{"compound": "cinnabar-type mercuric selenide", "system": "(11-20) biaxial strain, ε∥ = +3%, ε⊥ = 0", "method": "MACE-MPA-0+D3(BJ) (machine-learned potential)", "strain-induced change in total energy [meV per atom]": 10.34, "average in-plane stress (tensile positive) [GPa]": 1.881}
{"compound": "ordered Mg0.75Zn0.25Te", "space_group": "P-43m", "system": "+4.5% biaxial strain parallel to (111)", "method": "MS1", "strain-induced change in total energy [meV per atom]": 28.25, "average in-plane stress (tensile positive) [GPa]": 2.986}
{"compound": "BeCdSi2As4", "space_group": "I-4", "system": "-2.25% strain applied along the [001] axis", "method": "GGA-PBEsol", "strain-induced change in total energy [meV per atom]": 2.511, "longitudinal stress in uniaxial tension (+) or compression (−) [GPa]": -1.648}
{"compound": "ordered CuGaSe0.5Te1.5", "space_group": "C2", "system": "-3.6% biaxial strain parallel to (001)", "method": "GGA-PBEsol", "strain-induced change in total energy [meV per atom]": 20.09, "average in-plane stress (tensile positive) [GPa]": -3.593}
{"compound": "RuGa2", "space_group": "Fddd", "system": "+2.25% biaxial strain in the (001) plane, other dimensions held", "method": "MACE-MPA-0 (machine-learned potential)", "strain-induced change in total energy [meV per atom]": 13.58, "average in-plane stress (tensile positive) [GPa]": 6.230}
{"compound": "Sr4GeTeI2", "space_group": "P2/m", "system": "+3% strain applied along the [100] axis", "method": "rev-vdW-DF2", "strain-induced change in total energy [meV per atom]": 4.017, "longitudinal stress in uniaxial tension (+) or compression (−) [GPa]": 1.115}
{"compound": "ordered Ga0.75Al0.25P0.5As0.5", "space_group": "P3m1", "system": "+0.8% strain applied along the [1-100] axis", "method": "r²SCAN", "strain-induced change in total energy [meV per atom]": 0.578, "longitudinal stress in uniaxial tension (+) or compression (−) [GPa]": 1.075}
{"compound": "HgGa4P4Te", "space_group": "R3m", "system": "-1.2% biaxial strain in the (0001) plane", "method": "PET-OMat-S (machine-learned potential)", "strain-induced change in total energy [meV per atom]": 2.696, "average in-plane stress (tensile positive) [GPa]": -1.561}
{"compound": "Sn3S5Se", "space_group": "P31m", "system": "-1.5% biaxial strain parallel to (0001)", "method": "PET-OMAD-S+D3(BJ) (machine-learned potential)", "strain-induced change in total energy [meV per atom]": 4.406, "average in-plane stress (tensile positive) [GPa]": -2.211}
{"compound": "CaPtPb2O6", "space_group": "Cmmm", "system": "+3% strain applied along the [100] axis", "method": "MS-B86bl", "strain-induced change in total energy [meV per atom]": 5.957, "longitudinal stress in uniaxial tension (+) or compression (−) [GPa]": 4.519}
{"compound": "open-framework silicon (Si24)", "system": "under uniaxial strain of +1.6% in the [010] direction, other dimensions fixed", "method": "GGA-PBEsol", "strain-induced change in total energy [meV per atom]": 3.243, "longitudinal stress in uniaxial tension (+) or compression (−) [GPa]": 3.032}
{"compound": "cadmium gallate", "space_group": "P-42m", "system": "+1.2% biaxial strain parallel to (001)", "method": "r2SCAN+D4", "strain-induced change in total energy [meV per atom]": 1.868, "average in-plane stress (tensile positive) [GPa]": 1.768}
{"compound": "In3GaP2Sb2", "space_group": "C2", "system": "+2% biaxial strain in the (100) plane", "method": "GGA-PBEsol", "strain-induced change in total energy [meV per atom]": 5.110, "average in-plane stress (tensile positive) [GPa]": 1.416}
{"compound": "VAu4", "space_group": "I4/mmm", "system": "-3% biaxial strain parallel to (001)", "method": "r²SCAN", "remark": "doubtful", "strain-induced change in total energy [meV per atom]": 12.24}
{"compound": "TiSi4TaC6", "space_group": "P3m1", "system": "+1.2% biaxial strain parallel to (10-10)", "method": "GGA-PBEsol", "strain-induced change in total energy [meV per atom]": 4.430, "average in-plane stress (tensile positive) [GPa]": 5.151}
{"compound": "HgPtCl6", "space_group": "C2/m", "system": "-3% uniaxial strain along [001]", "method": "MACE-MPA-0+D3(BJ) (machine-learned potential)", "strain-induced change in total energy [meV per atom]": 1.880, "longitudinal stress in uniaxial tension (+) or compression (−) [GPa]": -0.823}